Na5TaS4Br2 (space group Amm2)
functional: r2SCAN+rVV10
quadrupole coupling size (Br): 39.6 MHz
highest NQR line (Br): 20.2 MHz

tetragonal CeUSbN2 (space group I4mm, No. 107)
functional: r²SCAN
quadrupole coupling size (N): 0.359 MHz
highest NQR line (N): 0.274 MHz

orthorhombic ScRuCuZn (space group Pmmm, No. 47)
functional: r²SCAN
quadrupole coupling size (Ru): 108 MHz
highest NQR line (Ru): 30.6 MHz
field gradient Vzz (Cu): 3.66 ×10²¹ V/m²
field gradient's asymmetry (Cu): 0.23
quadrupole coupling size (Cu): 19.5 MHz
highest NQR line (Cu): 9.82 MHz

monoclinic CsRbHfTe3 (space group C2/c, No. 15)
functional: r2SCAN+rVV10
quadrupole coupling size (Rb): 10.6 MHz
highest NQR line (Rb): 5.51 MHz
field gradient Vzz (Hf): -10.1 ×10²¹ V/m²
field gradient's asymmetry (Hf): 0.68
quadrupole coupling size (Hf): 820 MHz
highest NQR line (Hf): 167 MHz

orthorhombic CaCoB4 (space group Pbam, No. 55)
functional: r²SCAN
quadrupole coupling size (Co): 91.7 MHz
highest NQR line (Co): 19.6 MHz

Sr2MnPdO6 (space group R-3)
functional: r2SCAN+U
quadrupole coupling size (Mn): 1.34 MHz
highest NQR line (Mn): 0.401 MHz
field gradient Vzz (O): 15.8 ×10²¹ V/m²
field gradient's asymmetry (O): 0.14
quadrupole coupling size (O): 9.79 MHz
highest NQR line (O): 2.93 MHz

tetragonal SrRuRhP2 (space group I-4m2, No. 119)
functional: r²SCAN
quadrupole coupling size (Ru): 13.2 MHz
highest NQR line (Ru): 3.97 MHz
field gradient Vzz (Rh): 3.02 ×10²¹ V/m²
field gradient's asymmetry (Rh): 0.00
field gradient Vzz (P): -2.16 ×10²¹ V/m²
field gradient's asymmetry (P): 0.87

tetragonal Hf2NbTe2 (space group I4/mmm, No. 139)
functional: r2SCAN+rVV10
quadrupole coupling size (Nb): 77.1 MHz
highest NQR line (Nb): 12.8 MHz
field gradient Vzz (Te): 9.68 ×10²¹ V/m²
field gradient's asymmetry (Te): 0.00

monoclinic KZn2Cl5 (space group P21/m, No. 11)
functional: r2SCAN+rVV10
quadrupole coupling size (Zn): 16.0 MHz
highest NQR line (Zn): 4.57 MHz

hexagonal ScMn6GaSn5 (space group P-6m2, No. 187)
functional: r²SCAN
quadrupole coupling size (Mn): 37.8 MHz
highest NQR line (Mn): 10.7 MHz
field gradient Vzz (Ga): -9.49 ×10²¹ V/m²
field gradient's asymmetry (Ga): 0.36
quadrupole coupling size (Ga): 39.3 MHz
highest NQR line (Ga): 20.1 MHz

rhombohedral Na2Pd3Si (space group R-3m, No. 166)
functional: r²SCAN
quadrupole coupling size (Pd): 183 MHz
highest NQR line (Pd): 52.3 MHz
field gradient Vzz (Si): -4.51 ×10²¹ V/m²
field gradient's asymmetry (Si): 0.00

tetragonal Sr2Ag3InGe4 (space group P-4m2, No. 115)
functional: r²SCAN
quadrupole coupling size (In): 94.7 MHz
highest NQR line (In): 15.8 MHz